Calculated properties

* Ti2O3 [C2/m, no. 12]: r2SCAN+rVV10 energy width ΔE of the transparent range above the lowest plasmon resonance 0.00 eV, spectral width of the hyperbolic region 0.53 eV, chroma √(a*² + b*²) 5, CIELAB L* 72, redness (a*) 1, CIELAB yellow-blue coordinate b* 5
* DyS [Fm-3m]: DFT-r2SCAN energy width ΔE of the transparent range above the lowest plasmon resonance 0.00 eV, spectral width of the hyperbolic region 0.00 eV, chroma √(a*² + b*²) 26, CIELAB L* 92, redness (a*) -5, CIELAB yellow-blue coordinate b* 26
* LiInI [C2/m, no. 12]: r2SCAN+rVV10 energy width ΔE of the transparent range above the lowest plasmon resonance 1.38 eV, spectral width of the hyperbolic region 2.98 eV, chroma √(a*² + b*²) 3, CIELAB L* 84, redness (a*) 0.00, CIELAB yellow-blue coordinate b* 3
* LiAuBi [F-43m, no. 216]: DFT-r2SCAN energy width ΔE of the transparent range above the lowest plasmon resonance 0.01 eV, spectral width of the hyperbolic region 0.00 eV, chroma √(a*² + b*²) 17, CIELAB L* 71, redness (a*) 2, CIELAB yellow-blue coordinate b* 17
* Na2ScH4 [R-3m]: r2SCAN+rVV10 energy width ΔE of the transparent range above the lowest plasmon resonance 0.11 eV, spectral width of the hyperbolic region 0.73 eV, chroma √(a*² + b*²) 16, CIELAB L* 56, redness (a*) 10, CIELAB yellow-blue coordinate b* 12
* MoOBr2 [C2/m, no. 12]: DFT-r2SCAN energy width ΔE of the transparent range above the lowest plasmon resonance 0.28 eV, spectral width of the hyperbolic region 1.74 eV, chroma √(a*² + b*²) 25, CIELAB L* 56, redness (a*) 20, CIELAB yellow-blue coordinate b* -15
* CaMoO3 [Pnma, no. 62]: DFT-r2SCAN energy width ΔE of the transparent range above the lowest plasmon resonance 1.34 eV, spectral width of the hyperbolic region 1.03 eV, chroma √(a*² + b*²) 62, CIELAB L* 65, redness (a*) 3, CIELAB yellow-blue coordinate b* 62
* NaHg [Pm-3m, no. 221]: DFT-r2SCAN energy width ΔE of the transparent range above the lowest plasmon resonance 0.15 eV, spectral width of the hyperbolic region 0.00 eV, chroma √(a*² + b*²) 48, CIELAB L* 97, redness (a*) -17, CIELAB yellow-blue coordinate b* 45